Computed values

We ran DFT-r2SCAN on AuZrN2 in P63/mmc, no. 194 (element: Zr) and found that its mean Zr 3d5/2 core-level shift due to screening is 0.96 eV.